Computed values

wurtzite AlN (space group P6_3mc, No. 186), nearest-neighbor C_N–Ga_Al pair, charge +1, spin 1, about C1 symmetry, nucleus: N with 3 Al at 1.89 to 1.90 Å and 1 Ga at 1.94 Å, 3.11 Å from the atom with the most spin by DFT-HSE06 => ¹⁴N principal hyperfine coupling constant (smallest in magnitude) -0.15 MHz, ¹⁴N principal hyperfine coupling constant (middle by magnitude) -0.20 MHz, A(¹⁴N) principal value (largest in magnitude) 6.40 MHz, core polarisation term of the ¹⁴N isotropic HFCC -2.10 MHz
solution-phase oxidation of the Si-Si linkage of Si(OH)3-Si(GeH3)3 (a molecular cluster representing SiGe) by CH3C(O)OOH in water, 3 extra explicit H2O, [etchant] = 1 M, multistep oxidation pathway by PBE0-D3(BJ)/SMD//B3LYP-D4 (remark: this method missed its lab check; in ωB97M-V/SMD it lies below a neighboring minimum, so is no barrier from that side) => ΔG‡(TS2, H transfer) measured from the separated reactants at 25 °C 49.2 kJ/mol
cubic NiSi2 (space group Fm-3m, No. 225), Cd_Ni center, rich limits from the elemental reference phases or the onset of spontaneous vacancy formation, neglecting secondary compound phases by optB86b-vdW on r2SCAN geometries (remark: not checked against measurements) => dissolution energy of Cd from bulk Cd (Ni-rich) 4.64 eV, dissolution energy of Cd from bulk Cd (Si-rich) 3.66 eV
luzonite Ga0.75Al0.25As, Te_As center, ordered alloy, under the most favorable growth conditions for the defect, Δμ_Te = -0.89 eV and Δμ_As = -0.9 eV relative to the elemental phases by r2SCAN with HSE06 band edges (remark: not checked against measurements) => E_form at the VBM (q = +1) -0.33 eV, E_form at the VBM (q = -1) 3.51 eV, energy of defect formation with the Fermi level at the gap centre 0.50 eV
bulk CdTe (F-43m) in which 3.12% of the tellurium sites are occupied by bromine (impurity density 4.5×10²⁰ cm⁻³), periodically arranged neutral impurities, cell dimensions from r2SCAN+rVV10 for the undoped crystal, no spin-orbit interaction by DFT-r2SCAN (remark: the same calculation in HSE06 missed its lab check; the sampled k-points may miss some valleys) => blue shift of the absorption edge of the undoped host at the same electron concentration in jellium 1.101 eV, electron optical effective mass (undoped host, same electron concentration, jellium background) 0.360 mₑ, unscreened ħω_p (undoped host, same electron count, jellium background) 1.32 eV
β-Si3N4(0001) terminated by 6.0 OH and 6.0 NH per nm², after substitution of 2.0 OH per nm² by Br, reaction OH(surface) + HBr(g) → Br(surface) + H2O(g), simulation cell with a 1.50 nm² cross-section parallel to the surface by r2SCAN+rVV10 (remark: not checked against measurements; the starting surface has a lower form) => mean differential reaction energy over the range from zero to this coverage 0.33 eV, coverage-averaged reaction energy, 0.7 nm⁻² → this coverage 0.30 eV
Ti(N(CH3)2)2Cl2 adsorbed on Al-terminated γ-TiAl(110) precovered with 7.3 CH3 per nm², 1.37 nm² of surface per periodic cell by optB88-vdW//rev-vdW-DF2 (remark: a rough estimate, and no saddle; the path's top lies elsewhere) => penetration barrier through the adlayer, relative to the gas-phase molecule 1.31 eV
amorphous Ga-Zn oxide (Ga:Zn = 1:2), Zn atom (bonded to 5 O; 3.83 Å from the defect) at an O vacancy (charge +2; the missing O was bonded to 1 Ga and 3 Zn; nearest metals Ga at 2.1 Å, Zn at 2.3 Å, Zn at 2.4 Å, Zn at 2.5 Å and Zn at 3.2 Å) by DFT-r2SCAN (remark: such values missed their lab check; a learned potential made the glass) => ⁶⁷Zn quadrupolar coupling constant C_Q -24.4 MHz, η_Q 0.33
reaction Ru(CO)3(NH3)(g) + e⁻ → Ru(CO)3⁺(g) + NH3(g) + 2e⁻ by CCSD(T)//ωB97X-D3(BJ) (remark: not checked against measurements; some of this molecule's thresholds have a large triples correction) => reaction threshold energy from thermochemistry at 0 K 9.03 eV
the reaction CHCHO* → C2H2* + O* on Rh(100) by harmonic transition-state theory on r2SCAN+rVV10//rev-vdW-DF2 (remark: the same calculation in rev-vdW-DF2 missed its lab check on barriers) => log10 of the rate constant of the forward reaction in s⁻¹ at 200 °C 0.7, log10 of the rate constant of the forward reaction in s⁻¹ at 300 °C 2.8, log10 of the rate constant of the forward reaction in s⁻¹ at 400 °C 4.4, log10 k_b (s⁻¹ per site, unit coverages) at 300 °C -1.8
outward diffusion of N at the stepped Ir(211) surface, the most weakly bound atom of an adsorbed layer of 9.6 N atoms/nm² (7 per cell), with the others left on the surface, from its most stable site up to 2.15 Å deep to that on the surface by rev-vdW-DF2 (remark: not checked against measurements) => E_a (overall, without ZPE) 0.44 eV, barrier zero-point correction ΔZPE -0.04 eV, rate prefactor ν at 300 °C 9.7e+12 s⁻¹
the transition state of the gas-phase oxidative addition Rh(Me-amd)(CO)2 + HF → RhH(Me-amd)F(CO)2, singlet path; Me-amd: N,N'-dimethylacetamidinate by ωB97X-D3(BJ) => breaking F–H bond length 1.51 Å, Mayer bond index of the breaking F···H bond 0.22, forming Rh–F bond length 2.20 Å, MBO of the forming Rh–F bond 0.43, forming Rh–H bond length 1.54 Å, MBO of the forming Rh–H bond 0.69
rupture of the Ge–O linkage of GeF3–OSi(OH)3 (a molecular model of germanium silicate) on reaction with HCl in water, 3 more waters included explicitly, 1 mol dm⁻³ etchant with its components already associated, proceeds associatively by LC-ωPBE-D3(BJ)/SMD//B3LYP-D4 (remark: this method missed its lab check; no saddle was found, so a constrained structure stands in for it) => G_rel of the 1st TS (forming Ge–Cl bond, 25 °C, zero at separated reactants) 20.9 kJ/mol
SiHCl3 surface species on the mixed Ni–Si termination of NiSi(111) with cyclopentadienyl (Cp) preadsorbed at an areal density of 1.9 nm⁻², 1.54 nm² of surface per periodic cell by rev-vdW-DF2 => q_ads (Bader) -0.07 e, work function shift upon adsorption 0.32 eV, highest-frequency harmonic mode of the adsorbate 2142 cm^-1
insertion reaction WOCl4 + SiHCl → WO(SiHCl2)Cl3 in the gas phase by ωB97M-V//ωB97X-D3(BJ) (remark: this method missed its lab check on transition metals' reaction enthalpies) => ΔH_rxn at 298 K -217.8 kJ/mol, reaction free energy ΔG at 100 °C and 1 bar -157.3 kJ/mol, reaction free energy ΔG at 200 °C and 1 bar -140.3 kJ/mol, reaction free energy ΔG at 300 °C and 1 bar -123.4 kJ/mol, reaction free energy ΔG at 400 °C and 1 bar -106.5 kJ/mol
BN (space group F-43m), interstitial Pt by DFT-HSE06 (remark: a lower state may be missing; the guest may have taken a host atom's site; not converged with the cell's size; spin-orbit coupling matters here, and is left out; less sure for a partly filled d or f shell; the host's gap may be too narrow; this method missed its lab check) => (2+/+) thermodynamic transition level above the valence band edge 1.75 eV, (2+/+) thermodynamic transition level below the conduction band edge 4.04 eV, (+/0) thermodynamic transition level above the valence band edge 2.65 eV, (+/0) thermodynamic transition level below the conduction band edge 3.14 eV, (0/-) thermodynamic transition level above the valence band edge 3.61 eV, (0/-) thermodynamic transition level below the conduction band edge 2.18 eV